compound & space group & case & functional & remark & result \\
\hline
CHCF adsorbed on Ir(100) & - & - & optB88-vdW//rev-vdW-DF2 & the same calculation in rev-vdW-DF2 missed its lab check on binding energies & harmonic free energy of adsorption at 10 Pa and 200 °C -2.98 eV; harmonic free energy of adsorption at 10 Pa and 300 °C -2.71 eV; harmonic free energy of adsorption at 10 Pa and 400 °C -2.44 eV \\
zinc-blende gallium monoarsenide & - & Au interstitial, in the q = +1 charge state & r2SCAN & - & avg. Bader charge (3 Ga sites, 3.7 Å from defect center) 0.67 e; Bader charge of one As atom 4.7 Å from the defect center -0.63 e \\
gas-phase ion-pair formation e⁻ + SeCl(OSiMe3) → Se(OSiMe3)⁺ + Cl⁻ + e⁻ & - & - & r2SCAN-D4//ωB97X-D3(BJ) & not checked against measurements & E$_{th}$ (thermochemical, 0 K) 7.04 eV \\
monoclinic zirconium(IV) oxide & P2$_{1}$/c & Si–Hf defect pair (Si$_{Zr}$–Hf$_{Zr}$), charge -1, spin 1/2, about C1 symmetry, nucleus: O with 1 Si at 1.67 Å and 2 Zr at 2.12 to 2.20 Å, 1.67 Å from the atom with the most spin & r2SCAN on HSE06 geometries & - & ¹⁷O quadrupole coupling constant -2.70 MHz; atomic spin population (Voronoi partitioning) 0.055 electrons \\
zincblende Zn$_{0.67}$Mg$_{0.33}$O with 4.17% Si and 4.17% charge-compensating vacancies on the cation sublattice & - & 0 GPa, Zn$_{28}$Mg$_{16}$Si$_{2}$O$_{48}$ quasirandom supercell, single configuration & r2SCAN+rVV10 & - & cell volume normalized per cation site 23.35 Å^3 \\
gaseous GaHCl2 & - & name: dichlorohydridogallium & binary-encounter-Bethe (BEB) theory on G0W0 levels//ωB97X-D3(BJ) & not checked against measurements & electron energy at the peak of the ionisation cross section 71 eV \\
amorphous HfO$_{2}$ surface with an initial OH density of 6.7 nm⁻², after uptake of 0.8 HF nm⁻² & - & 1.20 nm^2 surface supercell & r2SCAN+rVV10 & a rebuilt layer, which a real surface needn't reach; one patch of a glass that a learned potential made & number of back bonds broken in the simulation cell 2 \\
cleavage of SiH$_{3}$Cl* into SiH$_{3}$* + Cl* on a NiSi$_{2}$(111) slab terminated by Si and pre-covered by 7.8 CO per nm² & - & cell cross-section 1.15 nm^2 & optB88-vdW//rev-vdW-DF2 & the same calculation in rev-vdW-DF2 missed its lab check on clean surfaces' barriers; the surface itself rearranges; the layer rearranges into a lower form than its reference; an adsorbed state may be short-lived; the layer has a lower arrangement that the search missed; counts from the reactant's rearranged layer; the top may be too high, as its layer is in a higher form than the reactant's; the layer is metastable & energy barrier for the surface reaction from the adsorbed initial state 1.30 eV \\
the reaction RhCl(CO)2* → RhCl(CO)* + CO* on Al/Rh-terminated RhAl(110) precovered with 11.9 H per nm² & - & 1.01 nm² cell & RPBE//rev-vdW-DF2 & the saddle has no imaginary mode on a rigid slab & energy barrier for the surface reaction from the adsorbed initial state 0.87 eV; E$_{TS}$ − E(gas-phase reactant) -0.79 eV; change in transition-state energy from the clean surface, with both energies relative to the gas 0.89 eV \\
amorphous SiCN:H dielectric whose H atomic fraction is 21% (represented by Si$_{46}$N$_{32}$C$_{26}$H$_{28}$) & - & reaction Si-N + H2 → Si-H + H-N of one molecule with one Si-N bond, single typical site: bond length 1.79 Å, Si under attack with 4 N neighbors, departing N with 3 Si neighbors and angles to the bond of 115° and 124° & rev-vdW-DF2 on r2SCAN+rVV10 geometries & the same calculation in r2SCAN+rVV10 missed its lab check on reaction energies; the glass is a bond-switching model; this glass's gap and easiest reactions may be those of defects & reaction energy relative to the gas-phase molecule and the pristine glass (negative = exothermic) 1.56 eV \\
single Mo adatom on Si(100)-(2×1), with one OH and one H on each dimer, and every OH on the same side of the row & - & including reactions with the surface & PBEsol & the same calculation in r2SCAN+rVV10 missed its lab check; may include a change of the surface itself; an atom lies within the surface; it reacts with the surface, and a lower structure may well be missing & binding energy relative to the free atom (positive = bound) 5.08 eV \\
outward diffusion of F at the Si-terminated hexagonal MoSi2(10-11) surface & - & 1.4 F atoms/nm², from its most stable site 2.15 to 4.3 Å deep to that up to 2.15 Å deep & r2SCAN+rVV10 on rescaled rev-vdW-DF2 geometries & not checked against measurements; metastable, as a structure with a displaced host atom lies lower; the saddle leads to a state with a displaced host atom; not the effective barrier, as the route passes a lower minimum that would trap the atom & transition-state energy relative to the initial state, excluding zero-point energy 0.57 eV \\
surface reaction CO(ad) → C(ad) + O(ad) on Rh(211) with coadsorbed carbon at 5.6 atoms/nm² & - & cell cross-section 1.07 nm^2 & harmonic transition-state theory on r2SCAN+rVV10//rev-vdW-DF2 & the same calculation in rev-vdW-DF2 missed its lab check on clean surfaces' barriers; the surface itself rearranges; the layer has a lower arrangement that the search missed; the layer rearranges into a lower form than its reference; the slab's lower magnetic state isn't used & lg(k$_{fwd}$/s⁻¹) at 200 °C -16.9; lg(k$_{fwd}$/s⁻¹) at 300 °C -11.9; lg(k$_{fwd}$/s⁻¹) at 400 °C -8.4; log10 of the reverse reaction rate per site in s⁻¹ at unit coverages and 300 °C -1.2 \\
tetragonal strontium titanium trioxide & - & substitutional Tc on the Ti site, charge 0, spin 3/2, about C1 symmetry, nucleus: Ti with 6 O at 1.88 to 2.05 Å, 3.9 Å from the atom with the most spin, mean of 3 alike & DD-PBE0 on HSE06 geometries & some of the distortion may be the host's own & atomic spin population (Voronoi partitioning) 0.023 electrons \\
WSi2 & I4/mmm & free-standing 1.14 nm thick (110) film, 5 atomic layers, with 5.6 F atoms/nm² adsorbed in an ordered layer on the top face, 300 K, current along [1-1-1] & RPBE on rescaled r2SCAN geometries & not checked against measurements; functionals differ widely on its moments & ballistic electrical conductance per unit transverse length 7.26 G₀/nm; ballistic conductance normalised to cross-sectional area 0.491 ×10¹⁵ S/m²; ballistic conductance per area normalized to the bulk value 3.08; σ/σ$_{bulk}$ in the constant relaxation time approximation with τ = τ$_{bulk}$ 1.41; ballistic conductance ratio G/G$_{clean}$ (same crystallographic direction) 1.16 \\
surface reaction CH$_{2}$CCHC(CH$_{2}$)O* → CH$_{2}$CCHCCH$_{2}$* + O* over η2-CuAl(001) (Al/Cu termination, b < c < a setting) & - & - & harmonic transition-state theory on optB88-vdW//rev-vdW-DF2 & the same calculation in rev-vdW-DF2 missed its lab check on barriers; a much lower path may exist & lg(k$_{fwd}$/s⁻¹) at 200 °C -1.2; lg(k$_{fwd}$/s⁻¹) at 300 °C 1.4; lg(k$_{fwd}$/s⁻¹) at 400 °C 3.1; log10 of the reverse reaction rate per site in s⁻¹ at unit coverages and 300 °C -3.5 \\
clean Ag(111) & - & surface Ag atom (bonded to 9 Ag, and to Cl of the adsorbate; level with the adsorbate-free surface's top heavy atom; one of 3 alike) beside the adsorbed product of the step MoO2Cl2 → MoO2Cl* + Cl*, adsorption density 0.87 nm⁻² & r2SCAN+rVV10 & the product may have lower forms & shortest Ag–Ag bond length 2.84 Å; maximum Ag–Ag bond length 3.02 Å; r(Ag_surf–Cl_ads) 2.64 Å \\
pristine (0001) facet of α-phase Al$_{2}$O$_{3}$ & - & C atom (bonded to H, C and 2 Co, and to Al of the surface) of intact adsorbed dicobalt hexacarbonyl tert-butylacetylene, adsorption density 0.73 nm⁻² & HSE06 ΔSCF on r2SCAN+rVV10 geometries & its lab check passed, but had no case like this; a bond of the surface opens & C 1s binding energy (referenced to the vacuum level of the adsorbate-free surface, calibrated to one measured line) 290.28 eV \\
thermal ALD of HfSi on Si-terminated HfSi(210) (axes b < c < a) from HfBr4, then SiHCl3, then H2 & - & doses: 10 Pa for 2 s then 100 Pa for 10 s then 100 Pa for 10 s, with 5 s purges & a mean-field microkinetic model on RPBE//rev-vdW-DF2 (worse than guessing on published processes) & this model missed its lab check; some by-products' volatility is assumed; no growth of HfSi; that may be false, as this functional puts deposition too far uphill & net Hf gain per ALD cycle at a substrate temperature of 300 °C 0.00 atoms/nm²; net Si gain per ALD cycle at a substrate temperature of 300 °C 0.00 atoms/nm²; net Hf gain per ALD cycle at a substrate temperature of 400 °C 0.00 atoms/nm²; net Si gain per ALD cycle at a substrate temperature of 400 °C 0.00 atoms/nm² \\
GaP (F-43m) with In on 3.12% of the Ga sites (7.7×10²⁰ cm⁻³) & - & periodic array of neutral dopants, at the undoped r2SCAN lattice, no spin-orbit coupling & TASK on r2SCAN geometries & not checked against measurements & CB group velocity divided by that of the pristine host, corrected for supercell folding and taken at the level one electron per impurity atom would reach 0.99; conduction-band unfolding weight at the nominal Fermi energy for one electron per impurity 98 %; contribution of indium orbitals to the conduction band at the hypothetical Fermi surface for one electron per dopant 1.4 %; projected weight of the undoped conduction band on the atom to be replaced, at the level one electron per dopant would reach 1.9 % \\
Au on Si's site near the interface of pseudomorphic Si0.75Ge0.25 on Si(001) & - & 2.0 Å into the Si from interface 1, at a site bonded to 4 Si & HSE06 & one site in one model; one charge is only metastable & thermodynamic charge transition level ε(+2/+1) referenced to the Si$_{0.75}$Ge$_{0.25}$ valence band maximum -0.35 eV; (+2/+1) charge transition level below the CBM of Si$_{0.75}$Ge$_{0.25}$ 1.26 eV; E$_{t}$ − E$_{v}$ (+2/+1), Si -0.09 eV; separation of the Si conduction-band bottom from the +2/+1 charge-state transition level, E$_{CBM}$ − ε 1.22 eV; thermodynamic charge transition level ε(-1/-2) referenced to the Si$_{0.75}$Ge$_{0.25}$ valence band maximum 0.90 eV; (-1/-2) charge transition level below the CBM of Si$_{0.75}$Ge$_{0.25}$ 0.01 eV \\
protolytic elimination of HCl from Hf(OH)$_{2}$Cl$_{2}$ + H$_{2}$O to form Hf(OH)$_{3}$Cl in the gas phase & - & - & transition-state theory with Eckart tunneling on PW6B95-D3(BJ)//ωB97X-D3(BJ) & the same calculation in ωB97M-V missed its lab check on rates & log10(k$_{∞}$/cm³ molecule⁻¹ s⁻¹) at 100 °C -17.0; log10(k$_{∞}$/cm³ molecule⁻¹ s⁻¹) at 200 °C -16.2; log10(k$_{∞}$/cm³ molecule⁻¹ s⁻¹) at 300 °C -15.6; log10(k$_{∞}$/cm³ molecule⁻¹ s⁻¹) at 400 °C -15.2 \\
HfZrO$_{4}$ (hafnium zirconate) & Pc & Y–C defect pair (Y$_{Hf}$–C$_{O}$), polar orthorhombic phase, Hf and Zr in alternate (001) planes, charge -1, at a 4-fold site of O, C1 symmetry, local vibrational mode: the only one, an asymmetric Zr-C-Hf stretch & HSE06 at r2SCAN's lattice & its lab check passed, but had no case like this & harmonic wavenumber 852 1/cm \\
β-Si$_{3}$N$_{4}$(0001) surface with 6.0 NH$_{2}$ groups and 6.0 NH groups per nm² & - & etch step (*N)2(*NH)Ge(NH2) + HF(g) + H2O(g) → (*N)2(*NH)GeF + H2O(g) + NH3(g) (HF replacing NH2, with H2O as the proton's relay; Ge in place of the reacting Si atom), supercell cross-section 1.50 nm² & HSE06-D3(BJ)//r2SCAN+rVV10 with a ωB97M-V cluster correction & r2SCAN+rVV10 missed its lab check on barriers & activation barrier relative to the adsorbed reactants 0.95 eV \\
α-cristobalite SiO$_{2}$(101) surface with 4.9 single silanol groups per nm² & - & O atom (in C4H9O2Sb; bonded to C and Sb; accepting an H bond from O; one of 2 alike) of the adsorbed product of the step O-Sb(OEt)2* + H → O-Sb(OEt)(OCHMe)* + H2 (earlier: Sb(OEt)3 binds at O-H and loses OEt as EtOH), adsorption density 0.61 nm⁻² & PBEsol ΔSCF on r2SCAN+rVV10 geometries & its lab check passed, but had no case like this; the product may have lower forms; less sure, as electrons probably drifted into a level that the hole pulls down & O 1s binding energy (referenced to the vacuum level of the adsorbate-free surface, calibrated to one measured line) 537.31 eV; O 1s core-level shift with respect to the substrate line -0.63 eV \\
a 2-atom Pt cluster on monolayer 1T-PtSe2 & - & lowest form found, unreacted with the surface & PBEsol & the same calculation in r2SCAN+rVV10 missed its lab check; rests on an intact structure that is metastable against reacting with the surface; the program warned about an electronic state & energy released per atom on forming the adsorbed cluster from free gas-phase atoms (positive if exothermic) 3.99 eV \\
IrSi & Pnma & Os migration by the vacancy mechanism, on Ir's site, paired with a vacancy of Ir, axes b < a < c & r2SCAN & not checked against measurements; an upper bound; activation energies built on it missed their lab check & E$_{m}$ along [010] 3.09 eV; upper bound on the migration barrier for three-dimensional diffusion 3.19 eV; E$_{saddle}$,max (solute hops) − E$_{min}$ (solute–vacancy pair) 3.00 eV \\
dissociation of adsorbed (CH$_{3}$)$_{3}$CNH$_{2}$ into adsorbed (CH$_{3}$)$_{3}$CNH and H on F-precovered Mo(110) (10.7 F atoms per nm²) & - & cell cross-section 1.12 nm^2 & harmonic transition-state theory on r2SCAN+rVV10//rev-vdW-DF2 & the same calculation in rev-vdW-DF2 missed its lab check on clean surfaces' barriers; the layer has a lower arrangement that the search missed; the layer rearranges into a higher form than its reference, and a lower one may exist; any barrier to entering the layer is left out; may be too fast, as any rise to the separated fragments isn't counted & common logarithm of the reaction probability per surface collision from the gas phase at 300 °C, layer blocking not included -0.1 \\
amorphous Ga-Zn mixed oxide with a molar Ga-to-Zn ratio of 2:1 & - & O atom (bonded to 3 Ga; 3.03 Å from the defect) at an O vacancy holding two H (charge +2; as one H on metal and a hydroxyl; the missing O was bonded to 2 Ga and 1 Zn; nearest metals Ga at 1.8 Å, Ga at 1.9 Å, Zn at 3.2 Å, Ga at 3.4 Å and Ga at 3.5 Å) & LAK on r2SCAN geometries & such values missed their lab check; a learned potential made the glass & ¹⁷O quadrupole coupling C_Q (eQV_zz/h) -4.09 MHz \\
substitutional Co on the Al sublattice at the Σ11 (113)[1-10] symmetric tilt boundary in L12 Al$_{3}$Sc & - & 1.81 solute atoms/nm² & r2SCAN + Landauer transport & this method missed its lab check on pure metals' clean boundaries; the solute hardly binds there; the solute's site lies off the boundary plane; what a magnetic solute adds depends strongly on the functional; the functionals differ on the solute's moment; may not be converged & specific resistance of the spin-up channel 3.77 fΩ m²; RA_↓ 3.62 fΩ m² \\
the transition state of the gas-phase abstraction Rh(EtCp)(CO)2 + O → Rh(cyclo[C(CHCH3)CHCHCHCH])(CO)2 + OH & - & triplet path & ωB97X-D3(BJ) & - & modulus of the imaginary frequency ω‡ 1618 1/cm; r(Rh–O) for the extra bond linking the two reactants 2.39 Å; bond order (Mayer) of the additional Rh···O bonding interaction between the reactants 0.49; Hirshfeld fragment charge (first reactant) 0.33 e; sum of atomic spin populations over the first reactant 0.95 \\
Re & P63/mmc & Ir migration by the vacancy mechanism, on Re's site, paired with a vacancy of Re & optB86b-vdW on r2SCAN geometries & the same calculation in r2SCAN missed its lab check on differences between solutes & activation energy for diffusion including vacancy formation, thermal equilibrium vacancies 5.63 eV; E$_{a}$ for diffusion at constant c$_{v}$ 2.30 eV \\